Calculated properties

| Crystal | Symmetry | Method | Hole self-trapping energy [eV] | Depth of the self-trapped hole's level [eV] |
|---|---|---|---|---|
| K4(HNO3)3(NO3)4 | P1 | r2SCAN+rVV10 | 0.83 | 1.79 |
| LiNbO3-type ZnTiO3 | R3c | r2SCAN | 0.26 | 0.83 |
| orthorhombic calcium silicon nitride | - | r2SCAN+rVV10 | 0.23 | 0.74 |
| Rb6Al3H4F11 | P4/mmm | r2SCAN | 0.78 | 2.36 |